Simulation summary

TASK predicts that an O vacancy near the interface between amorphous SiO2 and monolayer MoS2, SiO2 on top (6.5 Å into the amorphous SiO2 from interface 2, at a site bonded to 2 Si) (remark: one site in one model; one charge is only metastable; a nearby site is lower; a lower state of another sort isn't counted; not converged with the cell's size; the same calculation in HSE06 missed its lab check) has a CTL (+1/0) referenced to the VBM of single-layer MoS2 of -1.99 eV.